Simulation summary

Calculations on the reaction Si-CH3 + H2O → Si-OH + CH4 of one molecule with one Si-CH3 bond in porous carbon-doped oxide (SiCOH) with a methyl-to-silicon ratio of 2:3 (Si27C18O45H54 supercell) (at one 1.84 Å bond picked as typical, with the attacked Si bonded to 3 O and 1 C, and the leaving C to 3 H and 1 Si at angles of 111°, 111° and 112° to the bond) with r2SCAN on r2SCAN+rVV10 geometries (remark: barely checked against measurements; the glass is a bond-switching model; probably about 0.2 eV too low, to judge by coupled cluster on molecules) yield an E_TS (vs. free gas + empty glass) of 1.96 eV and a reaction barrier measured from the molecule's most stable state beside the bond of 2.04 eV.